DFT results

Calculations on the gas-phase reaction Fe(tfac)2 → Fe(tfac) + tfac (tfac: trifluoroacetylacetonato) with PBE0-D3(BJ) yield a Fe-O distance to the leaving ligand in the reactant of 1.951 Å, a total Wiberg-Mayer bond order to the leaving ligand of 0.63, a Bader charge on the leaving ligand in the reactant of -0.76 e and an electronic dissociation energy to unrelaxed fragments of 573 kJ/mol.
With PBE0-D3(BJ), we obtain for the gas-phase reaction Fe(thd)3 → Fe(thd)2 + thd (thd: 2,2,6,6-tetramethyl-3,5-heptanedionato) (remark: a ground state's spin is unsure) a Fe-O distance to the leaving ligand in the reactant of 2.035 Å, a total Wiberg-Mayer bond order to the leaving ligand of 0.59, a Bader charge on the leaving ligand in the reactant of -0.69 e and an electronic dissociation energy to unrelaxed fragments of 374 kJ/mol.